Simulation summary

Task: estimate the r2SCAN (on a learned potential's structures, which DFT didn't relax again where its forces were small, with any size correction from that potential's own relaxations) result for Al₃RhO₆ (R3) (ion: O, by: vacancy, directions: 1).
Answer: migration barrier for O by vacancies along the easiest path 1.60 eV

Task: estimate the r2SCAN+rVV10 (on a learned potential's structures, which DFT didn't relax again where its forces were small, with any size correction from that potential's own relaxations) result for Hf2O3Te (Pcca) (ion: O, by: vacancy, directions: 1) (remark: here with no correction for the supercell's size).
Answer: migration barrier for O by vacancies along the easiest path 0.15 eV

Q: What does r2SCAN+U (on a learned potential's structures, which DFT didn't relax again where its forces were small, with any size correction from that potential's own relaxations) give for K2LaSb3O10 (P23) (ion: O, by: vacancy, directions: 1)?
A: The migration barrier for O by vacancies along the easiest path is 3.17 eV.

Q: What does r2SCAN (on a learned potential's structures, which DFT didn't relax again where its forces were small, with any size correction from that potential's own relaxations) give for θ-aluminium oxide (ion: O, by: vacancy, directions: 1)?
A: The migration barrier for O by vacancies along the easiest path is 1.70 eV.

Q: What does r2SCAN (on a learned potential's structures, which DFT didn't relax again where its forces were small, with any size correction from that potential's own relaxations) give for Ca2TaSbO7 (P-4m2) (ion: O, by: vacancy, directions: 1)?
A: The migration barrier for O by vacancies along the easiest path is 3.47 eV.

Q: What does r2SCAN (on a learned potential's structures, which DFT didn't relax again where its forces were small, with any size correction from that potential's own relaxations) give for Sr₃La₃Zn₂RuO₁₂ (Cm) (remark: here with no correction for the supercell's size)?
A: The migration barrier for O by vacancies along the easiest path is 0.76 eV.

Q: What does r2SCAN+rVV10 (on a learned potential's structures, which DFT didn't relax again where its forces were small, with any size correction from that potential's own relaxations) give for ThSn₂O₄ (I4/mmm) (ion: O, by: vacancy, directions: 1)?
A: The migration barrier for O by vacancies along the easiest path is 0.09 eV.

Q: What does r2SCAN+rVV10 (on a learned potential's structures, which DFT didn't relax again where its forces were small, with any size correction from that potential's own relaxations) give for Th₂O₃Te (P4/nmm) (ion: O, by: vacancy, directions: 1)?
A: The migration barrier for O by vacancies along the easiest path is 0.69 eV.

Q: What does r2SCAN+U (on a learned potential's structures, which DFT didn't relax again where its forces were small, with any size correction from that potential's own relaxations) give for Rh2O3(II)-type Fe2O3 (Pbcn) (ion: O, by: vacancy, directions: 1)?
A: The migration barrier for O by vacancies along the easiest path is 0.85 eV.

Q: What does r2SCAN (on a learned potential's structures, which DFT didn't relax again where its forces were small, with any size correction from that potential's own relaxations) give for Zn₂PtO₄ (P4₁22) (ion: O, by: vacancy, directions: 1) (remark: here with no correction for the supercell's size)?
A: The migration barrier for O by vacancies along the easiest path is 1.64 eV.

Q: What does r2SCAN+U (on a learned potential's structures, which DFT didn't relax again where its forces were small, with any size correction from that potential's own relaxations) give for Ti3SnO8 (P2) (remark: here with no correction for the supercell's size)?
A: The migration barrier for O by vacancies along the easiest path is 1.40 eV.

Q: What does r2SCAN (on a learned potential's structures, which DFT didn't relax again where its forces were small, with any size correction from that potential's own relaxations) give for RaBaWO₅ (Pnma) (ion: O, by: vacancy, directions: 1)?
A: The migration barrier for O by vacancies along the easiest path is 0.03 eV.

Q: What does r2SCAN+rVV10 (on a learned potential's structures, which DFT didn't relax again where its forces were small, with any size correction from that potential's own relaxations) give for Sn₅O₈ (P2₁/c)?
A: The migration barrier for O by vacancies along the easiest path is 0.95 eV.

Q: What does r2SCAN (on a learned potential's structures, which DFT didn't relax again where its forces were small, with any size correction from that potential's own relaxations) give for Ba₂TcO₅ (Pnma) (ion: O, by: vacancy, directions: 1)?
A: The migration barrier for O by vacancies along the easiest path is 0.33 eV.

Q: What does r2SCAN+U (on a learned potential's structures, which DFT didn't relax again where its forces were small, with any size correction from that potential's own relaxations) give for Sc₃MoO₆ (R3̄) (remark: here with no correction for the supercell's size)?
A: The migration barrier for O by vacancies along the easiest path is 1.27 eV.

Task: estimate the r2SCAN (on a learned potential's structures, which DFT didn't relax again where its forces were small, with any size correction from that potential's own relaxations) result for kyanite (Al₂SiO₅) (ion: O, by: vacancy, directions: 1) (remark: here with no correction for the supercell's size).
Answer: migration barrier for O by vacancies along the easiest path 2.02 eV

Task: estimate the r2SCAN+rVV10 (on a learned potential's structures, which DFT didn't relax again where its forces were small, with any size correction from that potential's own relaxations) result for Sn3O4 (P21/c).
Answer: migration barrier for O by vacancies along the easiest path 0.75 eV

Q: What does r2SCAN+U (on a learned potential's structures, which DFT didn't relax again where its forces were small, with any size correction from that potential's own relaxations) give for TiV2O6 (Cm)?
A: The migration barrier for O by vacancies along the easiest path is 1.12 eV.

Q: What does r2SCAN+rVV10 (on a learned potential's structures, which DFT didn't relax again where its forces were small, with any size correction from that potential's own relaxations) give for Zr2O3Te (P4/nmm) (ion: O, by: vacancy, directions: 1) (remark: here with no correction for the supercell's size)?
A: The migration barrier for O by vacancies along the easiest path is 0.33 eV.